At the PET-MAD, on structures that it relaxed and DFT didn't level, the (001) surface plane of CoNi2Bi2S2 (space group C2/m, #12) (remark: on (001), next to Co) shows an energy barrier for dissociating gaseous H2 on the surface from a machine learning force field (MLFF), with structures optimised by the same model of 1.12 eV, a H2 dissociation TS energy from a machine-learning potential on structures it optimized of 1.12 eV and a dissociative adsorption energy of H2 with fragments on neighboring sites, relaxed and evaluated with a machine-learned potential of 1.10 eV.

According to PET-MAD, on structures that it relaxed and DFT didn't, the (10-10) surface plane of NiCuSb2 (space group P-3m1, #164) (remark: on (10−10), next to Cu and Ni) has an energy barrier for dissociating gaseous H2 on the surface from a machine learning force field (MLFF), with structures optimised by the same model of 0.47 eV and a H2 dissociation TS energy from a machine-learning potential on structures it optimized of 0.47 eV.

According to PET-MAD, on structures that it relaxed and DFT didn't, the (0001) surface of Y26Ni4Co9PdSi13I25 (space group R3) (remark: on the first side of (0001), next to Pd, Si and Y) has an energy barrier for dissociating gaseous H2 on the surface from a machine learning force field (MLFF), with structures optimised by the same model of 0.87 eV and a dissociative adsorption energy of H2 with fragments on neighboring sites, relaxed and evaluated with a machine-learned potential of 0.80 eV.

At the PET-MAD, on structures that it relaxed and DFT didn't level, the (10-10) surface plane of Co3Ni2BeGe3 (space group P6_3/mcm, #193) (remark: on (10−10), next to Co) shows an energy barrier for dissociating gaseous H2 on the surface from a machine learning force field (MLFF), with structures optimised by the same model of 0.20 eV.

At the PET-MAD, on structures that it relaxed and DFT didn't level, the (111) surface plane of Sc7VO12 (space group C2/c, #15) (remark: on (111), next to Sc and V) shows an energy barrier for dissociating gaseous H2 on the surface from a machine learning force field (MLFF), with structures optimised by the same model of 1.47 eV, an activation energy for H2* dissociation (ML potential energies and geometries) of 1.63 eV, a H2 dissociation TS energy from a machine-learning potential on structures it optimized of 1.47 eV and a dissociative adsorption energy of H2 with fragments on neighboring sites, relaxed and evaluated with a machine-learned potential of 1.22 eV.

According to PET-MAD, on structures that it relaxed and DFT didn't, the (10-10) surface plane of ReB2-type RuB2 (remark: on (10−10), with the saddle 0.60 eV below the gas) has an energy barrier for dissociating gaseous H2 on the surface from a machine learning force field (MLFF), with structures optimised by the same model of 0.00 eV.

At the PET-MAD, on structures that it relaxed and DFT didn't level, the (01-12) surface plane of Mo6AsTe6Br (space group R-3, #148) (remark: on (01−12), with the saddle 0.17 eV below the gas) shows an energy barrier for dissociating gaseous H2 on the surface from a machine learning force field (MLFF), with structures optimised by the same model of 0.00 eV.

At the PET-MAD, on structures that it relaxed and DFT didn't level, the (001) surface of Ni2VPb (space group I4/mmm) (remark: on (001), nearest to Ni and Pb) shows an energy barrier for dissociating gaseous H2 on the surface from a machine learning force field (MLFF), with structures optimised by the same model of 1.41 eV and a H2 dissociation TS energy from a machine-learning potential on structures it optimized of 1.41 eV.

At the PET-MAD, on structures that it relaxed and DFT didn't level, the (031) surface of Co2NiGe6 (space group Immm) (remark: on (031), next to Ni) shows an energy barrier for dissociating gaseous H2 on the surface from a machine learning force field (MLFF), with structures optimised by the same model of 0.50 eV.

At the PET-MAD, on structures that it relaxed and DFT didn't level, the (001) surface plane of parkerite-type Ni3Bi2S2 (remark: on (001), next to Ni) shows an energy barrier for dissociating gaseous H2 on the surface from a machine learning force field (MLFF), with structures optimised by the same model of 1.07 eV, a H2 dissociation TS energy from a machine-learning potential on structures it optimized of 1.07 eV and a dissociative adsorption energy of H2 with fragments on neighboring sites, relaxed and evaluated with a machine-learned potential of 1.00 eV.

According to PET-MAD, on structures that it relaxed and DFT didn't, the (010) surface plane of LaWO4 (space group Cmc2_1, #36) (remark: on (010), next to La and O) has an energy barrier for dissociating gaseous H2 on the surface from a machine learning force field (MLFF), with structures optimised by the same model of 1.68 eV, an activation energy for H2* dissociation (ML potential energies and geometries) of 1.79 eV, a H2 dissociation TS energy from a machine-learning potential on structures it optimized of 1.68 eV and a dissociative adsorption energy of H2 with fragments on neighboring sites, relaxed and evaluated with a machine-learned potential of 1.11 eV.

According to PET-MAD, on structures that it relaxed and DFT didn't, the (0001) surface plane of Co3Al4 (space group R-3m, #166) (remark: on (0001), next to Al and Co) has an energy barrier for dissociating gaseous H2 on the surface from a machine learning force field (MLFF), with structures optimised by the same model of 0.41 eV, a H2 dissociation TS energy from a machine-learning potential on structures it optimized of 0.41 eV and a dissociative adsorption energy of H2 with fragments on neighboring sites, relaxed and evaluated with a machine-learned potential of -0.53 eV.

According to PET-MAD, on structures that it relaxed and DFT didn't, the (111) surface plane of CaF2-type NiSi2 (remark: on (111), next to Si) has an energy barrier for dissociating gaseous H2 on the surface from a machine learning force field (MLFF), with structures optimised by the same model of 0.81 eV, a H2 dissociation TS energy from a machine-learning potential on structures it optimized of 0.81 eV and a dissociative adsorption energy of H2 with fragments on neighboring sites, relaxed and evaluated with a machine-learned potential of -0.80 eV.